First-principles data

crystal  case  theory  remark  result
gaseous CoEt(CO)4  name: tetracarbonyl(ethyl)cobalt  r2SCAN-D4//ωB97X-D3(BJ)  not checked against measurements  VDE (rearranged anion) 2.37 eV
gaseous Cu(nacnac)(NCMe)  name: (acetonitrile)(N,N'-dimethyl-2,4-pentanediiminato)copper  PBE0-D3(BJ)//ωB97X-D3(BJ)  not checked against measurements; the ion is at best metastable  vertical detachment energy of the anion 1.57 eV
gaseous Si(SiMe3)F3  name: trifluoro(trimethylsilyl)silane  CCSD(T)//ωB97X-D3(BJ)  not checked against measurements; the ion is at best metastable  vertical detachment energy of the anion 1.01 eV